Simulation summary

* elementary step SiHCl* + * → SiCl* + H* on tetragonal MoSi2(112) with Si termination: harmonic transition-state theory on rev-vdW-DF2 (remark: this method missed its lab check on barriers; the barrier may be too low, as DFT didn't follow the whole path) log10 of the rate constant of the forward reaction in s⁻¹ at 200 °C 6.9, log10 of the rate constant of the forward reaction in s⁻¹ at 300 °C 7.9, log10 of the rate constant of the forward reaction in s⁻¹ at 400 °C 8.7
* amorphous In-Ga-Zn-O (In:Ga:Zn = 1:2:1), O atom (bonded to 3 Ga at 1.82 to 2.06 Å), defect-free, melt-quenched sample 3: LAK on r2SCAN geometries (remark: such values missed their lab check; a learned potential made the glass) nuclear quadrupole coupling constant C_Q of ¹⁷O 5.04 MHz
* the reaction AlBr* → Al* + Br* on Al-terminated Al3Ti(110): rev-vdW-DF2 (remark: this method missed its lab check) activation barrier relative to the adsorbed reactant 0.61 eV, transition-state level on the energy profile, with the gas-phase reactant as zero -1.50 eV
* vacancy-compensated Ni-doped Pca2₁ ZrO2, Ni on 3.12% of cation sites and vacancies on 1.56% of O sites, no applied stress, one SQS realization with cell contents Zr31NiO63: r2SCAN mean static dielectric constant at fixed strain 25.3, static dielectric tensor component ε_11 at fixed strain, with 1 along the long axis a 21.4, static dielectric tensor component ε_22 at constant strain 27.1, polar-axis (c) static dielectric constant, strain-clamped 27.5
* F at the Σ3 (110) twist grain boundary in bcc Mo, interstitial, 2.37 solute atoms per nm²: LAK + Landauer transport (remark: the same calculation in r2SCAN missed its lab check on pure metals' clean boundaries; may not be converged) additional specific resistance due to the solute 0.331 fΩ m², resistance–area product (RA) 1.12 fΩ m², electron reflection coefficient R (mean) 55.5 %, G/A (Landauer) 0.4946 ×10¹⁵ S/m²
* diamond-cubic germanium (Fd-3m), substitutional O atom (OGe), charge q = 0, with off-site relaxation of O: r2SCAN (remark: rough, as an atom is too loosely held to be harmonic; sensitive to a small gap between the defect's levels) k_stretch(O–Ge) for the 2 nearest Ge neighbouring O or its starting site 11.2 eV/Å², radial force constant for the 3rd to 4th shortest O–Ge contacts (counting Ge atoms neighbouring O or its unrelaxed site) -0.1 eV/Å²
* Rh2CaGe2 (I4/mmm), (100) single crystal, transport along [010], fully diffuse surface scattering (p = 0): r2SCAN + a Boltzmann size-effect model (remark: not checked against measurements; its bulk resistivity comes from a calculation that missed its lab check) resistivity at 295 K for a film thickness of 5 nm 35.5 μΩ cm, resistivity at 295 K for a film thickness of 10 nm 26.3 μΩ cm, resistivity at 295 K for a film thickness of 20 nm 21.3 μΩ cm
* splitting of Co(CO)2(NO)* into co-products Co(CO)(NO)* and CO* on the (0001) face of cobalt: harmonic transition-state theory on RPBE//rev-vdW-DF2 log10 of the rate constant of the forward reaction in s⁻¹ at 200 °C 1.3, log10 of the rate constant of the forward reaction in s⁻¹ at 300 °C 3.0, log10 of the rate constant of the forward reaction in s⁻¹ at 400 °C 4.3
* monoclinic HfO2 (P21/c), Li on Hf's site, charge -3, no free-carrier scattering, averaged over directions: PBEsol (partly with r2SCAN force constants) + T-matrix and Boltzmann transport (remark: the same calculation in r2SCAN missed its lab check on dopants that give free carriers; the defect's scattering is probably a little low; the host's anharmonic force constants fit less well than usual; rough, as an atom is too loosely held to be harmonic) defect density required to reduce the lattice thermal conductivity by 10% at 300 K 2.2e+19 cm^-3, defect density required to reduce the lattice thermal conductivity by 50% at 300 K 3.1e+20 cm^-3
* AlHI* → AlI* + H* step on the Al-terminated γ-TiAl(110) slab: harmonic transition-state theory on RPBE//rev-vdW-DF2 (remark: no saddle, as the path falls straight to the products) log10 of the rate constant of the forward reaction in s⁻¹ at 200 °C 11.1, log10 of the rate constant of the forward reaction in s⁻¹ at 300 °C 11.4, log10 of the rate constant of the forward reaction in s⁻¹ at 400 °C 11.6, log10(k_rev/s⁻¹) at 300 °C, per site at unit coverages 7.4
* aqueous cleavage of the Si-C bond of Si(OH)2-CH2 in the ring Si(OH)2CH2(SiH2CH2)2 (a cluster model of SiC or SiCO) by F⁻, 3 additional explicit water molecules, 1 M etchant, associative mechanism: PBE0-D3(BJ)/SMD//B3LYP-D4 (remark: this method missed its lab check; the change with temperature is unreliable) log₁₀(k_TST/s⁻¹) per bond (80 °C, [etchant] = 1 M) -10.6
* α-cristobalite-type SiO2(101) with 4.9 CH3/nm² attached to surface silicon atoms, C atom (in C4F6; bonded to 2 F and C) of reacted hexafluorobutadiene (turned into C5H3F6 (with CH3 from the slab, on Si)), areal coverage of 0.61 per square nanometer: r2SCAN ΔSCF on r2SCAN+rVV10 geometries (remark: not checked against measurements; other products may be lower) C 1s core-electron binding energy shift (ΔCEBE) relative to C bound to 2 F and C in an isolated C4F6 molecule -1.51 eV, initial-state C 1s binding energy shift with respect to C bound to 2 F and another C in gaseous C4F6 -0.71 eV, core-hole screening contribution to the C 1s binding energy shift with respect to C bound to 2 F and another C in gaseous C4F6 -0.80 eV
* clean Cu(111), one impact of a neutral 5 eV F atom, perpendicular incidence, nominal impact point 0.1 Å from the topmost Cu, incidence axis 0.10 Å from Cu in the top layer and 1.36 Å from Cu 2.1 Å below that layer, T_s = 0 K, depth zero at the host's topmost atom and increasing into the bulk: r2SCAN molecular dynamics (remark: the total energy wasn't well conserved; one trajectory, not a mean) E_kin of the projectile at 54.6 fs 1.72 eV, E_kin of the projectile at 70.7 fs 1.28 eV
* charge-compensated Y/Ge co-doped polar orthorhombic Hf0.5Zr0.5O2 (Pca2_1) with Y on 6.25% and Ge on 3.12% of cation sites and vacancies on 1.56% of O sites, no applied stress, one SQS realization with cell contents Zr15Hf14Y2GeO63: r2SCAN+rVV10 mean Born effective charge on Y atoms 4.00 e, mean Born effective charge on Hf atoms 5.22 e, mean Born effective charge on Zr atoms 5.29 e, mean Born effective charge on Ge atoms 4.00 e, mean Born effective charge on O atoms -2.61 e
* iridium (Fm-3m), I bound to a monovacancy, vacancy creation plus I insertion from an I2 gas reservoir, I–Ir coordination number 12: RPBE on rescaled r2SCAN geometries (remark: not checked against measurements) heat of solution without zero-point correction 4.72 eV, E_sol incl. r2SCAN ZPE 4.73 eV
* a-WO3 surface (4.1 OH nm⁻²) representing the native oxide of tungsten, tetrakis(dimethylamido)hafnium adsorbed on a full inhibitor layer of bis(dimethylamino)dimethylsilane (bound by SiMe2(NMe2)2 + 2 H* → SiC4H13N* + C2H7N; 2.0 per nm²), slab cell with a surface area of 1.46 nm²: transition-state theory on optB88-vdW//r2SCAN+rVV10 (remark: not checked against measurements; one patch of a glass that a learned potential made; other bonds change too; with estimated vibrations) Arrhenius parameter E_a of molecular desorption at 250 °C 0.89 eV, lg(k_des/s⁻¹), molecular desorption, T = 150 °C 8.5, lg(k_des/s⁻¹), molecular desorption, T = 250 °C 10.5, lg(k_des/s⁻¹), molecular desorption, T = 350 °C 11.9
* gas-phase dissociative electron attachment e⁻ + Ta(OEt)2 → Ta(OEt)⁻ + OEt: ωB97M-V//ωB97X-D3(BJ) (remark: not checked against measurements; a ground state's spin is unsure; a structure keeps a stray imaginary mode) thermodynamic energy threshold E_thr at 0 K 5.10 eV
* monoclinic HfO2(010) between W(110) electrodes, W atom (bonded to 1 O at 2.04 Å and 10 W at 2.63 to 3.36 Å; in the electrode's outer plane) in a stack: LAK ΔSCF on r2SCAN geometries (remark: atoms' shifts narrowly missed their lab check; one small model of the interface) W 4f7/2 CEBE (zero at E_F, scale calibrated to one measured line) 31.30 eV, ΔE_B(W 4f) relative to the mean line inside the electrode 0.22 eV
* the gas-phase dissociation SnCl2(NH2)⁺ → SnCl2 + NH2⁺: ωB97M-V//ωB97X-D3(BJ) (remark: not checked against measurements) E_diss at 0 K 4.37 eV
* Sb in place of one Ni atom 0.7 Å below the Ni-terminated δ-Ni2Si(100) surface, axes b < a < c, Sb relaxes off the site: rev-vdW-DF2 h_Sb above the clean-surface top atomic plane 0.78 Å, distance of Sb from the ideal lattice position 1.94 Å, d_min(Sb–Si) 2.62 Å, d_min(Sb–Ni) 2.71 Å, net Bader charge of Sb 0.13 e, largest atomic displacement in the host lattice 0.62 Å
* AlCpCl2 adsorbed on Al-terminated θ-CuAl2(001): detailed balance with unit sticking on RPBE//rev-vdW-DF2 (remark: the same calculation in rev-vdW-DF2 missed its lab check on binding energies) log10 k_des(200 °C) in s⁻¹ 8.9, log10 k_des(300 °C) in s⁻¹ 10.2, log10 k_des(400 °C) in s⁻¹ 11.1
* amorphous In-Ga-Zn oxide (In:Ga:Zn = 5:1:3), In atom (bonded to 5 O; 2.98 Å from the defect) at interstitial H (charge +1; as a hydroxyl; nearest metals In at 2.5 Å, In at 2.7 Å, Zn at 2.8 Å, In at 2.9 Å and In at 3.0 Å): r2SCAN (remark: not checked against measurements; a learned potential made the glass; without the cell's charged background, about 0.2 eV higher per unit of positive charge; with the core hole its sign may differ) In 1s binding energy shift in the initial-state approximation, relative to the In mean in the pristine film -0.27 eV, initial-state In 1s core-level shift (CLS) from the same atom's binding energy in the pristine structure 0.05 eV
* hydroxylated anatase TiO2(001), with 4.7 terminal OH per nm², surface Ti atom (bonded to 5 O, and to O of the adsorbate; 1.5 Å below the adsorbate-free surface's top heavy atom) beside the adsorbed product of the step O-H* + MoO2Cl2 → O-MoO2Cl* + HCl, coverage 0.78 per nm²: HSE06 ΔSCF on r2SCAN+rVV10 geometries (remark: its lab check passed, but had no case like this; the real surface's full reconstruction is left out; its calibration, in a metal, may not carry over; the product may have lower forms; less sure for a transition metal in a compound) Ti 2p3/2 BE (vs. E_vac of the adsorbate-free surface, one-point calibration to experiment) 463.65 eV
* [Al(C10H12N2O8)(OH)]2- in aqueous media, octahedral, singlet, ligand bound by 2 amine N and 3 carboxyl O; ligand, in any protonation state: ethylenediaminetetraacetate: B3LYP-D4/C-PCM with no outer waters r(O–H) for the most positive H 0.965 Å, vibrational ZPE 666.3 kJ mol⁻¹, CN of Al 6